Calculated properties

According to r2SCAN meta-GGA, VCrN (space group P31m) (superlattice with a 1 + 1 repeat) has an E_f of -0.66 eV atom⁻¹. According to HSE06+D3(BJ), GeSeS (space group P-4m2) (superlattice with a 2 + 2 repeat) has an onset energy of strong light absorption (abs. coeff. 10/μm) of 3.656 eV, a spectral reflectance at 589 nm of 19.90 %, a real refractive index (589 nm) of 2.607, an optical constant k at λ = 589 nm of 0.095, a real refractive index (193 nm) of 2.471 and an optical constant k at λ = 193 nm of 2.091. According to r2SCAN meta-GGA, BiSbNb2O8 (space group Cm) (superlattice with a 1 + 1 repeat) has a cell volume per atom of 13.9 Å³/atom. According to DFT-LDA, scheelite-type calcium molybdenum oxide (remark: doubtful: it includes the strain energy of another functional's geometry) has an E_f of -2.89 eV atom⁻¹. In experiments on it, the formation enthalpy is -1541.4 kJ/mol (single crystal, 298 K).